{"formula": "AlCl2I/Ni2Al3(10-11) (Al-terminated)", "xc": "rev-vdW-DF2", "shortest bond from adsorbate Al to surface Al [Å]": 2.52, "shortest bond from adsorbate Cl to surface Al [Å]": 2.38, "shortest bond from adsorbate I to surface Al [Å]": 2.78, "longest Al-Cl bond length within the adsorbate [Å]": 2.35, "Al-I bond length within the adsorbate [Å]": 2.74}